compound, symmetry, system, functional, remark, result
gas-phase reaction ScMe3 + NH3 → ScMe2(NH2) + CH4, -, -, PBE0-D3(BJ), -, absolute value of the TS imaginary frequency 1313 1/cm; length of the N-H bond being cleaved at the first-order saddle point 1.310 Å; length of the Sc-C bond being cleaved at the first-order saddle point 2.323 Å; C···H separation in the TS structure for the nascent bond 1.473 Å; Sc···N separation in the TS structure for the nascent bond 2.116 Å
[RuOF3(OH)(H2O)](aq) + HF(aq) = [RuOF4(H2O)](aq) + H2O, -, -, LC-ωPBE-D3(BJ)/SMD//B3LYP-D4 with no outer waters, "not checked against measurements, and ωB97M-V/SMD's mean absolute error on binding constants is 8.1 log units", decadic logarithm of K_eq at 25 °C -3.9
MoS2 monolayer with an Cl adatom density of 11.5 nm⁻², -, "reaction 1/2 Cl2(g) → Cl(surface), 1.40 nm² cell", HSE06//r2SCAN+rVV10, "not checked against measurements; a rebuilt layer, which a real surface needn't reach", mean reaction energy between zero coverage and this coverage 0.30 eV; ΔE_r averaged over the coverage interval starting at 8.6 nm⁻² and ending at this coverage 0.09 eV
gas-phase proton-transfer reaction MoO2I2 + N2H4 → MoO2(NH2NH)I + HI, -, -, ωB97X-D3(BJ), -, d(Mo–N) of the new bond in the first product 1.96 Å; Mo–N Mayer bond order in the first product (new bond) 1.26; Hirshfeld charge of Mo in the first product 0.81 e; d(H–I) of the new bond in the second product 1.61 Å; second-product Mayer bond order for the newly created H–I bond 0.99
"Y–Sn pair (neutral atoms, isolated)", -, "lowest electronic state found, spin-unrestricted", scalar-relativistic r2SCAN, -, expectation value of S² at a separation of 2.2 Å 0.79; expectation value of S² at a separation of 2.4 Å 1.22; expectation value of S² at a separation of 2.6 Å 1.18
CH3CH2CH3* dissociation to CH3CH2CH2* + H* at the (110) surface of tungsten, -, -, optB88-vdW//rev-vdW-DF2, not checked against measurements, "surface reaction energy ΔE, each adsorbate in its own cell -0.60 eV"
β-phase Si3N4 (0001) surface functionalized with OH at 6.0 groups/nm² and NH at 6.0 groups/nm², -, "etch step (*N)2SiF2 + HF(g) + NH3(g) → (*N)SiF3 + *NH + NH3(g) (HF breaking the Si-N back bond, with NH3 as the proton's relay; once the site has reacted with 1 HF; the site also has a dative bond to *NH2), 1.50 nm² cell", r2SCAN+rVV10, "a lower adsorbed state, with the proton already passed, may exist; a proton is already shared or passed in the adsorbed state; the surface is metastable, as it has a lower form", zero-point energy correction to the co-adsorption energy of the two reactant molecules 0.17 eV
monoclinic HfO2, P21/c, "interstitial B, charge +1, C1 symmetry, local vibrational mode: the highest of 2", DFT (r2SCAN), "its lab check passed, but had no case like this", harmonic frequency 1063 1/cm; ω_harm (defect B: ¹¹B → ¹⁰B) 1098 1/cm; ¹⁸O-labelled mode wavenumber in the harmonic approximation (label replacing one ¹⁶O at 1.41 Å from the B of the defect) 1050 1/cm
GaN (gallium nitride), -, "Si incorporated on the N sublattice (Si_N), charge 0, spin 1/2, about C1 symmetry, nucleus: N with 4 Ga at 1.93 to 1.97 Å, 3.26 Å from the atom with the most spin", r2SCAN on HSE06 geometries, in a test radical the isotropic part was over 25% off the all-electron value, isotropic part of the nitrogen-14 hyperfine tensor 13.3 MHz; ¹⁴N anisotropic hyperfine constant b (A∥ = a + 2b) 3.93 MHz
Si–O scission in Si(OH)3-OH by HF(aq), -, "1 further explicit water, etchant at 1 mol/L, associative path", DLPNO-CCSD(T)/CBS//B3LYP-D4 plus ωB97M-V/SMD solvation, this method missed its lab check; the change with temperature is unreliable, log10(k_Eyring/s⁻¹) per bond at 80 °C with 1 mol/L etchant -1.3
Cu3Al, "Pmmn, no. 59", "Al on the Cu site (Al_Cu), site of multiplicity 2 and symmetry mm2, with the a axis shorter than b", RPBE + dilute-defect thermodynamics, not checked against measurements, "apparent activation energy of defect formation at 300 °C in the perfectly stoichiometric compound 0.34 eV; E_f^eff (300 °C, 0.2 at.% excess Al) 0.08 eV; E_f^eff (300 °C, 0.2 at.% excess Cu) 0.59 eV"
splitting of an adsorbed P2 molecule into 2 P adatoms on Ir(211), -, -, harmonic transition-state theory on RPBE//rev-vdW-DF2, a pose with a barely broken bond is lower, log10(k_f/s⁻¹) at 200 °C 12.5; log10(k_f/s⁻¹) at 300 °C 12.5; log10(k_f/s⁻¹) at 400 °C 12.5
anatase (titanium dioxide), -, "Mg incorporated on the Ti sublattice (Mg_Ti), charge -1, spin 1/2, about C2v symmetry", DD-PBE0 on HSE06 geometries, this charge is never the stable one, integrated spin density summed over all Mg sites 0.00 electrons; integrated spin density summed over all O sites 1.06 electrons; integrated spin density summed over all Ti sites -0.06 electrons
K atom dissolved interstitially in amorphous La2O3, -, "charge +1, mean over cells", DFT (r2SCAN), a learned potential made the glass, Bader charge of K in the initial state of the migration 0.80 e; total spin moment at the initial state (IS) of the hop 0 μ_B; distance between K and the closest neighboring atom in the initial configuration for migration 2.50 Å; initial-state strain energy of the glass matrix for migration -0.81 eV
wurtzite GaN with Zn on 4.17% of the cation sites and Si on 4.17% of the cation sites, -, "stress-free, one quasi-random Ga44Zn2Si2N48 cell", hybrid DFT (HSE06), not checked against measurements, k_t² 1.6 %
gaseous RhFCl⁺, -, "triplet, cation of: chlorofluororhodium", ωB97X-D3(BJ), a ground state's spin is unsure, "vibrational wavenumber in the harmonic approximation (mode 1 out of 4, lowest first) 126 1/cm; vibrational wavenumber in the harmonic approximation (mode 2 out of 4, lowest first) 128 1/cm; vibrational wavenumber in the harmonic approximation (mode 3 out of 4, lowest first) 494 1/cm; vibrational wavenumber in the harmonic approximation (mode 4 out of 4, lowest first) 751 1/cm"
"hydroxylated α-cristobalite SiO2(101) (single silanols, 4.9 OH/nm²)", -, "Ru atom (in C7H9Ru; bonded to 5 C, and to 2 O of the surface) of the adsorbed product of the step O-H* + Ru(EtCp)(dmpd) → O-Ru(EtCp)* + Hdmpd (dmpd = 2,4-dimethylpentadienyl), coverage 0.61 per nm²", r2SCAN+rVV10, the product may have lower forms, min. Ru-C bond distance 2.08 Å; maximum Ru–C bond length 2.14 Å; shortest Ru–O bond length to the surface 2.06 Å; longest Ru–O(surf) bond length 2.31 Å; height z (z = 0 at the top heavy atom of the adsorbate-free surface) 1.0 Å
isolated Mn atom on a suspended pristine InSe monolayer, -, -, HSE06+rVV10 on r2SCAN+rVV10 geometries, not checked against measurements; the top is a crossing of two electronic states; may not be converged, energy barrier for passing through the monolayer from its lowest-energy site 0.61 eV
wurtzite AlN with Zn on 25% of the cation sites and Ti on 25% of the cation sites, -, "stress-free, one quasi-random Al24Zn12Ti12N48 cell, uniform polarization reversal through the layered hexagonal structure", DFT-LDA, not checked against measurements, "ferroelectric switching barrier 82.5 meV per formula unit; energy offset of the reversed-polarization state from the starting state, without dopant migration 5.4 meV per formula unit; spontaneous polarization P_s (half the switched charge along c) 125.8 μC cm⁻²"
amorphous Ga2O3, -, "Ga atom (bonded to 5 O; 2.57 Å from the defect) at interstitial H (charge +1; as a hydroxyl; nearest metals Ga at 2.2 Å, Ga at 2.3 Å, Ga at 2.6 Å, Ga at 2.9 Å and Ga at 2.9 Å)", DFT (r2SCAN), such values missed their lab check; a learned potential made the glass; includes a lasting rearrangement of the glass, gallium-71 quadrupolar coupling C_Q 14.3 MHz; electric field gradient asymmetry parameter 0.39
InGaZnO4 in a low-density amorphous state at 5.24 g/cm³, -, "Ga atom (bonded to 5 O; 3.87 Å from the defect) at an O vacancy holding one H (charge -1; as H on metal; the missing O was bonded to 2 In and 2 Zn; nearest metals In at 1.7 Å, Zn at 1.8 Å, In at 2.1 Å, Zn at 2.3 Å and Ga at 3.4 Å)", DFT (r2SCAN), "not checked against measurements; a learned potential made the glass; it may ionize in a larger cell; metals trap two of the electrons, and in HSE06 such forms are almost never as stable as charge +1; without the cell's charged background, about 0.2 eV higher per unit of positive charge; with the core hole its sign may differ", initial-state contribution to the Ga 1s binding energy shift from the average over Ga atoms in the defect-free film -0.15 eV; initial-state gallium 1s core-electron binding energy minus that of the same atom without the defect -0.03 eV
LiIrIn2, "Fm-3m, no. 225", -, LAK, not checked against measurements, ρ₀λ product (constant mean free path approximation) 9.77 ×10⁻¹⁶ Ω m²
dissociation of aqueous [Pd(OH)2(H2O)2] into H⁺ and [Pd(OH)3(H2O)]⁻, -, -, ωB97M-V/SMD//B3LYP-D4 with no outer waters and a literature proton hydration energy, this method missed its lab check; the method's mean absolute error on like measurements is 4.1 log units, acid dissociation constant (pKa) at 25 °C 9.0; standard Gibbs free energy of reaction at 25 °C 51.2 kJ/mol
interstitial H near the interface of SiO2 on the polar faces of 4H-SiC, -, "1.0 Å into the 4H-SiC from interface 1, the Si face, (0001), of 4H-SiC against SiO2, bonded to 1 C + 1 Si at charge +1, bonded to 3 Si at charge -1, Fermi level at the VBM of 4H-SiC, against H2 molecules", HISS, one site in one model; its depth differs with its charge; not checked against measurements, E_f (q = -1) 4.55 eV